low-cristobalite SiO<sub>2</sub>(101) (single-silanol coverage: 4.9 nm⁻²), band of the bend of OH bonded to Si (mixed with the Si-O stretch of OH bonded to Si; motion of the slab's own bonds; the 3rd highest in wavenumber of 3 such; one mode per cell) at the reacting site before the step O-Ru(C5H5)(CO)2* + H2O → O-Ru(OH)(CO)2* + CpH (earlier: RuCpEt(CO)2 binds at O-H and loses Et as C2H6), in-plane cell area of 1.6 nm²; PBEsol (remark: not checked against measurements); infrared intensity (per cell, field normal to the surface) 30 km/mol
aqueous Ge-Si scission with HF as the etching species (GeH<sub>2</sub>(SiH<sub>3</sub>)-SiH<sub>3</sub> cluster for SiGe), 2 additional explicit water molecules, 1 M etchant, direct pathway without adduct formation; DLPNO-CCSD(T)/CBS//B3LYP-D4 plus ωB97M-V/SMD solvation (remark: this method missed its lab check; the change with temperature is unreliable; ωB97M-V's barriers for Ge and SiGe are far above those from measured etch rates); log10 of the Eyring rate per bond in s⁻¹ (80 °C, 1 mol/L of etchant) -19.9
zinc-blende GaP in F-43m, Hf on Ga's site, net spin 1 μB at charge 0 and 2 μB at charge -1; HSE06 + one-dimensional multiphonon theory (remark: such values missed their lab check badly, and real capture can be far faster); direct multiphonon capture cross-section at 300 K (electron capture at charge 0) 1.7e-15 cm²; direct multiphonon capture cross-section at 150 K (electron capture at charge 0) 1.8e-15 cm²; direct multiphonon capture cross-section at 450 K (electron capture at charge 0) 1.6e-15 cm²; direct multiphonon capture coefficient at 300 K (electron capture at charge 0) 3.3e-08 cm³/s; activation energy of the capture cross-section near 300 K (electron capture at charge 0) 0.00 eV
molybdenum disilicide in I4/mmm, (001) cleavage through a layer of substitutional S on Si sites, C11b structure, 2.44 S per nm² or 1 per 4 primitive cells of the plane, neutral cell, cut between atomic planes 1.33 Å apart, with Si outermost on both sides, with S in the crystal before cleaving; r2SCAN; Bader charge of S -0.86 e; shortest S-Mo distance 2.576 Å; expansion normal to the sheet 0.01 Å
4H-SiC(000-1) with one H on each top C atom, after adsorbing 3.1 HCl per nm², surface area of 0.98 nm² per cell; r²SCAN+rVV10 (remark: a rebuilt layer, which a real surface needn't reach; from a provisional projection; on the hexagonally stacked one of this polytype's two terraces); mean ICOHP of the intact back bonds to Si before the modification (surface C bonded to 1 H of the added atoms) -7.24 eV; mean ICOHP of the intact back bonds to Si after the modification (surface C bonded to 1 H of the added atoms) -7.39 eV
TaSi2 in P6222, Os on Si's site; RPBE on r²SCAN geometries (remark: not checked against measurements); solution energy (against bulk Os and bulk Si) 1.79 eV
aqueous etching reaction in which HF acts with H<sub>3</sub>PO<sub>4</sub> to split the Si–N bond of Si(NHSiH<sub>3</sub>)(NH<sub>2</sub>)<sub>2</sub>-NH<sub>2</sub> (a model cluster for Si3N4), associative reaction path, 1 M etchant as a preformed complex, 3 added explicit waters; ωB97M-V/C-PCM//B3LYP-D4 (remark: this method missed its lab check; the change with temperature is unreliable; ωB97M-V's Si-N barriers are far below those from measured etch rates); log10 of the Eyring rate per bond in s⁻¹ (80 °C, 1 mol/L of preassociated etchant) 0.5; log10 of the Eyring rate per bond in s⁻¹ (160 °C, 1 mol/L of preassociated etchant) 2.6
amorphous In-Ga oxide (In:Ga = 1:1), O atom (bonded to 2 In and 1 Ga; 3.70 Å from the defect) at interstitial H (charge -1; as a hydroxyl; nearest metals Ga at 2.6 Å, In at 2.6 Å, In at 2.6 Å, Ga at 3.1 Å and In at 3.2 Å); LAK on r²SCAN geometries (remark: such values missed their lab check; a learned potential made the glass; it may ionize in a larger cell; metals trap two of the electrons, and in HSE06 such forms are almost never as stable as charge +1; includes a lasting rearrangement of the glass); quadrupole coupling C_Q of ¹⁷O 4.19 MHz
reaction Ir(EtCp)(chd)* → Ir(EtCp)* + chd* on Ir(111) precovered with 7.4 O per nm², 1.61 nm² cell, chd: 1,3-cyclohexadiene; harmonic transition-state theory on optB88-vdW//rev-vdW-DF2 (remark: the same calculation in rev-vdW-DF2 missed its lab check on clean surfaces' barriers; any barrier to entering the layer is left out; DFT didn't follow the whole path; may be too fast, as any rise to the separated fragments isn't counted); log10 of the reaction probability per collision from the gas (300 °C, if the layer doesn't block it) -3.3
hydrogenated amorphous silicon carbide (SiC:H) with 42% H (modelled as Si40C44H60), reaction Si-C + H2S → Si-SH + H-C of one molecule with one Si-C bond, at one 1.86 Å bond picked as typical, with the attacked Si bonded to 1 H and 3 C, and the leaving C to 4 Si at angles of 95°, 104° and 109° to the bond; PBE0-D3(BJ) on r²SCAN+rVV10 geometries (remark: the glass is a bond-switching model); calculated gap of the cell at Γ (before the molecule comes) 4.47 eV; calculated gap of the cell at Γ (with the molecule beside it, before it reacts) 4.45 eV; calculated gap of the cell at Γ (at the transition state) 4.43 eV; calculated gap of the cell at Γ (in the product) 4.46 eV
m-zirconium dioxide, Si at the Zr position neighboring a missing O atom, charge -1, spin 1/2, on the O site with 3 Zr at a mean 2.09 Å, about C1 symmetry, nucleus: Zr with 6 O at 2.03 to 2.31 Å and 1 Si at 2.77 Å, 2.77 Å from the atom with the most spin; r²SCAN on HSE06 geometries (remark: the isotropic part is numerically unsure by about 3 MHz; the isotropic part lacks core polarization; in a test radical the isotropic part was over 25% off the all-electron value); isotropic ⁹¹Zr hyperfine coupling a -15.8 MHz
gas-phase reaction AlMeCl2 + HF → AlFCl2 + CH4; PBE0-D3(BJ); reaction entropy at 298 K and 1 bar -20 J/(mol K)
BP (F-43m) at 6.25% Sn occupancy of the B site (2.7×10²¹ Sn atoms per cm³), without spin-orbit coupling, periodic arrangement of neutral dopant atoms, undoped bulk r2SCAN cell dimensions; TASK on r²SCAN geometries (remark: not checked against measurements); Fermi level above the conduction band edge (undoped host with as many electrons in jellium) 0.500 eV
2H-tungsten disulfide in P6<sub>3</sub>/mmc, Mo at the W position neighboring a H interstitial, 2H polytype, at the measured lattice, charge +1, atom: S with 2 W at 2.39 to 2.40 Å and 1 Mo at 2.40 Å, 2.4 Å from the defect; HSE06 ΔSCF on r²SCAN geometries (remark: such values missed their lab check, which had only other elements); core-level S 2p binding-energy shift (relative to the perfect crystal) 0.46 eV
amorphous In-Ga-Zn oxide (In:Ga:Zn = 1:1:4), Zn atom (neighbours O at 1.90, 1.94 and 1.99 Å; H at 1.75 Å; nearest metal Zn at 2.83 Å; 1.75 Å from the defect) at an O vacancy holding one H (charge 0; as H on metal; the missing O was bonded to 1 In and 2 Zn; nearest metals Zn at 1.8 Å, Zn at 1.9 Å, In at 2.5 Å, Zn at 2.8 Å and In at 3.0 Å); LAK on r²SCAN geometries (remark: a learned potential made the glass; this form is never the stable one in HSE06); net s spin on the atom (in its PAW sphere) 0.002 electrons; net p spin on the atom (in its PAW sphere) 0.004 electrons; net d spin on the atom (in its PAW sphere) 0.006 electrons
non-crystalline Ga-Zn oxide of metal composition Ga:Zn = 5:1, Ga atom (bonded to 4 O; 3.48 Å from the defect) at an O vacancy holding one H (charge -1; as H on metal; the missing O was bonded to 3 Ga; nearest metals Ga at 1.6 Å, Ga at 1.7 Å, Ga at 2.2 Å, Ga at 3.2 Å and Ga at 3.3 Å); HSE06 on r²SCAN geometries (remark: such values missed their lab check; a learned potential made the glass; metals trap two of the electrons); quadrupole coupling C_Q of ⁷¹Ga 19.1 MHz
monoclinic (P21/c) ZrO2 with Al on 6.25% of the cation sites and Ta on 6.25% of the cation sites, clamped to the polar phase's (001) plane at 0% biaxial strain, in its own lowest orientation, one quasi-random Zr28Al2Ta2O64 cell; LDA (remark: not checked against measurements); energy relative to the polar Pca21 film -28.8 meV per formula unit
zinc blende ZnO with Se on 4.17% of the anion sites, stress-free, Zn48O46Se2 cell; LDA (remark: not checked against measurements); lattice constant a 4.531 Å
substitutional Ga on an Hf site near the amorphous HfO<sub>2</sub>/amorphous In<sub>3</sub>GaZn<sub>2</sub>O<sub>8</sub> interface, 5.8 Å into the amorphous HfO2 from interface 1, at a site bonded to 6 O, Fermi level at the VBM of amorphous In3GaZn2O8, against α-Ga and hcp Hf; HSE06 (remark: one site in one model; a hybrid's energy for a metal is a doubtful reference; not checked against measurements); formation energy (charge +1) 6.15 eV; formation energy (charge 0) 7.58 eV; formation energy (charge -1) 7.94 eV
a shorted capacitor of monoclinic (P21/c) HfO2 (001) between Ir(110) electrodes, 8 cation planes thick, clamped to the polar phase's lattice, twofold axis a along the polar phase's long axis, fcc Ir strained to fit the film, abrupt single-domain model; RPBE on r²SCAN+rVV10 geometries (remark: the same calculation in HSE06 missed its lab check); electron barrier (mean of both interfaces) 1.95 eV; hole barrier (mean of both interfaces) 2.29 eV
the reactant complex of the gas-phase protolysis Hf(N(CH3)2)4 + CH3CH(CH3)OH → Hf(CH3CH(CH3)O)(N(CH3)2)3 + HN(CH3)2, singlet; ωB97X-D3(BJ); entropy at 298 K and 1 bar relative to the separated reactants -192.6 J/(mol K); total Hirshfeld charge on the first reactant's atoms -0.18 e
Ge(100)-(2×1) in the aligned arrangement of SH and H, one of each per dimer, the SH all on the same side of the row, recoil ejection of GeH from the surface, 7.901 eV center-of-mass recoil of GeH along the outward normal, with its Ge atom 2.34 Å below the highest atom and 3 Ge-Ge bonds to the substrate, cell area 1.28 nm², T = 0 K, one trajectory; r²SCAN molecular dynamics; magnetic moment within the GeH's atomic spheres (at 13.06 fs) 0.00 μB; magnetic moment within the GeH's atomic spheres (at 23.64 fs) 0.00 μB; magnetic moment within the GeH's atomic spheres (at 39.04 fs) 0.29 μB; magnetic moment within the GeH's atomic spheres (at 56.64 fs) 0.25 μB; magnetic moment within the GeH's atomic spheres (at 77.33 fs) 0.11 μB; magnetic moment within the GeH's atomic spheres (at 99.96 fs) 0.20 μB
Al(Me-amd)(CH<sub>3</sub>)<sub>2</sub>* on Al-terminated Ni<sub>2</sub>Al<sub>3</sub>(10-11), Me-amd: N,N'-dimethylacetamidinate; rev-vdW-DF2 (remark: this method missed its lab check); adsorption energy (negative if bound) -2.27 eV; formation energy (against Al(s), CH4(g), NH3(g) and H2(g)) 2.32 eV
Ti(CH<sub>3</sub>)Cl<sub>3</sub>* → TiCl<sub>3</sub>* + CH<sub>3</sub>* step on Si-terminated C54 TiSi<sub>2</sub>(111) at a N(CH<sub>3</sub>)<sub>2</sub> pre-coverage of 3.7 nm⁻², in-plane cell area 1.36 nm²; harmonic transition-state theory on rev-vdW-DF2 (remark: this method missed its lab check on clean surfaces' barriers; the barrier may be far too high, as the path may not begin at the reactant's lowest pose; may be too fast, as any rise to the separated fragments isn't counted); log10 of the forward rate constant in s⁻¹ (200 °C) 3.3; log10 of the forward rate constant in s⁻¹ (300 °C) 4.8; log10 of the forward rate constant in s⁻¹ (400 °C) 5.9
a-Al<sub>2</sub>O<sub>3</sub>/a-InGaZn<sub>4</sub>O<sub>7</sub> stack, O atom (bonded to 3 Al at 1.88 to 1.95 Å and 1 Zn at 2.22 Å; 5.1 Å from the defect's centre; 0.6 Å into the amorphous Al2O3 from the interface) at an O vacancy (charge 0; 1.0 Å into the amorphous InGaZn4O7 from the interface) in a stack; r²SCAN ΔSCF on HSE06 geometries (remark: atoms' shifts narrowly missed their lab check; one small model of the interface; includes a wider rearrangement of the stack; atoms move off their sites); core-level O 1s binding-energy shift (relative to the mean line inside the amorphous Al2O3 without the defect) 1.49 eV
regular Si-O bond near the interface of SiO2 on relaxed Si0.25Ge0.75(001), 2.1 Å into the amorphous SiO2 from interface 1, total charge 0, reaction: among the atoms of Si-O + H2, a step that breaks Si-O and H-H and forms Si-H and O-H; RPBE (remark: one path at one site in one model; a more direct path may be much lower; not checked against measurements); forward barrier 3.04 eV; reverse barrier 1.23 eV
ordered Hf<sub>0.5</sub>Zr<sub>0.5</sub>O<sub>2</sub> in Pc, Si at the Hf position neighboring W at the Hf position, polar orthorhombic phase, Hf and Zr in alternate (001) planes, charge 0, spin 1, about C1 symmetry, nucleus: Zr with 7 O at 2.06 to 2.26 Å, 3.35 Å from the atom with the most spin; DD-PBE0 on HSE06 geometries (remark: hardly checked against measurements for such a metal; the isotropic part lacks core polarization); axial ⁹¹Zr hyperfine coupling b (A∥ = a + 2b) 0.36 MHz
pristine (10-10)-oriented slab of wurtzite-phase ZnO, O atom (in C4H10AlO; bonded to C and Al, and to Zn of the surface) of the adsorbed product of the step AlMe2(OiPr) → AlMe(OiPr)* + Me*, coverage 0.75 × 10¹⁴ cm⁻²; r²SCAN on r²SCAN+rVV10 geometries (remark: the product may have lower forms); Bader charge of O (ground state) -1.34 e; Bader charge of O (with the core hole, counting its charge) -0.79 e; adsorbate's gain of Bader electrons with the core hole (which overstates the charge transfer) 0.20
clean (10-10) surface of β-Si<sub>3</sub>N<sub>4</sub>, O atom (bonded to O, and to Si of the surface; one of 2 alike) of intact adsorbed O3, coverage 0.76 × 10¹⁴ cm⁻²; r²SCAN on r²SCAN+rVV10 geometries (remark: a bond of the surface opens; less sure, as electrons probably drifted into a level that the hole pulls down); Bader charge of O (with the core hole, counting its charge) -0.45 e; adsorbate's gain of Bader electrons with the core hole (which overstates the charge transfer) 0.35
aqueous conversion of [Ce(C2H6O7P2)(H2O)6]⁺ (capped square antiprismatic, doublet, ligand bound by 1 alcohol OH and 2 phosphoryl O, protonated at coordinated alcohol O and phosphoryl O ×2) to [Ce(C2H6O7P2)(H2O)6]⁺ (square antiprismatic, doublet, ligand bound by 2 phosphoryl O, protonated at alcohol O and phosphoryl O ×2), ligand, in any protonation state: 1-hydroxyethane-1,1-diphosphonate; LC-ωPBE-D3(BJ)/SMD//B3LYP-D4 with no outer waters (remark: not checked against measurements); standard Gibbs energy change at 25 °C 0.7 kJ/mol
single interstitial Pd atom in a-TiN, atom relaxed after insertion at the largest voids, unweighted mean over sites; RPBE on r²SCAN geometries (remark: not checked against measurements; a learned potential made the glass; the glass settled further at some sites); solution energy (against bulk Pd) 0.25 eV
non-crystalline Ga-Zn oxide of metal composition Ga:Zn = 1:5, Zn atom (bonded to 5 O at 1.94 to 2.32 Å), defect-free, melt-quenched sample 3; r²SCAN with semicore states (remark: such values missed their lab check; a learned potential made the glass); quadrupole coupling C_Q of ⁶⁷Zn -21.5 MHz